Calculated properties

Calculations on MgAgPdAu [Pmmm] with HSE06 yield a calculated energy gap of 0.00 eV.

Calculations on Mg2HgZn2Te5 (magnesium mercury zinc telluride) [No. 160] (+6.75% shear strain between [0001] and [11-20]) with HSE06 yield a calculated energy gap of 1.40 eV.

With AM05, we obtain for Ag5H4F [No. 166] a calculated energy gap of 0.00 eV.

Calculations on NbV3C4 (niobium vanadium carbide) [No. 47] with HISS yield a calculated energy gap of 0.00 eV.

Calculations on InGa3AsSb3 [No. 8] (at 1.5 GPa) with HISS+SOC yield a calculated energy gap of 0.00 eV.

With HSE06, we obtain for HfSiO4 [Pnc2] (on the lattice of SiGeO4) a calculated energy gap of 6.61 eV. When unstrained HfSiO4 (amorphous) is measured, the band gap is 6.0 eV.

Calculations on stannite Cu2CdSiTe4 (+2% biaxial strain in the (110) plane) with GW (G0W0 from HSE06) yield a calculated energy gap of 0.97 eV.

Calculations on LiO8 [C2] with HSE06 yield a calculated energy gap of 0.00 eV.

With WC, we obtain for YRhP (yttrium rhodium phosphide) [No. 189] a calculated energy gap of 0.00 eV.

Calculations on W2TiMoSe8 (tungsten titanium molybdenum selenide) [No. 156] with LDA yield a calculated energy gap of 0.00 eV.

With r²SCAN+rVV10, we obtain for GeSb4Se7 [No. 164] a calculated energy gap of 0.22 eV.

Calculations on NaGaBr3 [C2/m] with r²SCAN+D3(BJ) yield a calculated energy gap of 3.67 eV.

Calculations on Hf5Al2 [C2/m] (at 6 GPa) with PBEsol yield a calculated energy gap of 0.00 eV.

With HSE06, we obtain for RbLiBr2 (rubidium lithium bromide) [No. 71] (+1.5% uniaxial strain along [100]) a calculated energy gap of 5.39 eV.

With LDA, we obtain for BiSbOSe2 [No. 36] a calculated energy gap of 0.41 eV.

With r²SCAN0, we obtain for Sr2Ag2PAs [No. 187] (at 3 GPa) a calculated energy gap of 1.66 eV.

With N12-SX, we obtain for InGaTe2I2 [No. 1] a calculated energy gap of 1.48 eV.

With HSE06, we obtain for PbCdSe2 (lead cadmium selenide) [No. 129] a calculated energy gap of 0.56 eV.

Calculations on Lu2NS [P63/mmc] with r²SCAN-L yield a calculated energy gap of 0.00 eV.

Calculations on intermetallic Ru2Al3 [No. 139] (-1.5% biaxial strain in the (110) plane) with PBEsol yield a calculated energy gap of 0.00 eV.

Calculations on MnZnP2O7 [C2] with HISS yield a calculated energy gap of 5.88 eV.

With r²SCAN+D4, we obtain for SrGa4O7 (strontium gallium oxide) [No. 15] (+0.8% uniaxial strain along [001]) a calculated energy gap of 3.27 eV.

Calculations on cadmium hafnate (CdHfO3) [No. 148] with HSE06 yield a calculated energy gap of 4.62 eV.

Calculations on beta-lead(II) oxide (+1% biaxial strain in the (100) plane) with HSE12 yield a calculated energy gap of 3.25 eV. In the lab, unstrained PbO (massicot (β), Pbcm) shows a band gap of 2.8 eV (approximate value).

Calculations on Cu6SnGe (copper tin germanide) [No. 187] with LDA yield a calculated energy gap of 0.00 eV.

Calculations on Rb2ThPbSeS3 [Pm] (on the lattice of K2ThPbSeS3) with r²SCAN yield a calculated energy gap of 2.08 eV.

With vdW-DF2, we obtain for intermetallic La3YBi4 [No. 65] a calculated energy gap of 0.00 eV.

With vdW-DF-cx, we obtain for SrAuP (strontium gold phosphide) [No. 187] a calculated energy gap of 0.00 eV.

With PBE0, we obtain for MgCd4Te5 (magnesium cadmium telluride) [No. 44] a calculated energy gap of 2.35 eV.

Calculations on BAl2N3 [No. 9] (+2% biaxial strain in the (100) plane, other dimensions held) with HSE06 yield a calculated energy gap of 4.14 eV.

With HSE06, we obtain for W2GaC (tungsten gallium carbide) [No. 194] a calculated energy gap of 0.00 eV.

With HSE06, we obtain for TiW2MoSi8 (titanium tungsten molybdenum silicide) [No. 65] a calculated energy gap of 0.00 eV.